When an atomically thin sheet of Sb2STe2 (ε_biax = +2.25% in plane) is calculated with DFT (PBEsol) (remark: doubtful: the k-points may have missed a band edge, or a crossing of bands), the CBM depth below vacuum is 5.14 eV. We ran rSCAN on an atomically thin sheet of PtHfS4 and found that its CBM depth below vacuum is 5.37 eV. We ran DFT (LDA) on an atomically thin sheet of ZrHfS4 (uniaxially strained by +2.4% along a shortest lattice vector) and found that its CBM depth below vacuum is 5.49 eV. We ran PBE+rVV10L on an atomically thin sheet of SnBa3O4 (remark: doubtful) and found that its CBM depth below vacuum is 2.44 eV. When an atomically thin sheet of Ge2BiSb3Te8 (ε_biax = +2.25% in plane) is calculated with DFT (r2SCAN) (remark: doubtful), the CBM depth below vacuum is 4.50 eV. When an atomically thin sheet of CrCoCl6 (at the lattice parameters of TiCrCl6) is calculated with DFT (PBE), the CBM depth below vacuum is 5.32 eV. When an atomically thin sheet of W2Se3S is calculated with DFT (r2SCAN), the CBM depth below vacuum is 3.73 eV. We ran DFT (LDA) on an atomically thin sheet of SnZrS4 and found that its CBM depth below vacuum is 6.57 eV. When a sheet of SnS is calculated with DFT (PBE) (remark: doubtful), the CBM depth below vacuum is 4.34 eV. We ran hybrid DFT (HSE06) on an atomically thin sheet of PbFI (ε_biax = +1.5% in plane) and found that its CBM depth below vacuum is 4.08 eV. We ran DFT (PBE) on a sheet of SnO and found that its CBM depth below vacuum is 2.40 eV. We ran MS2 on an atomically thin sheet of GeS (germanium monosulfide) and found that its CBM depth below vacuum is 3.40 eV.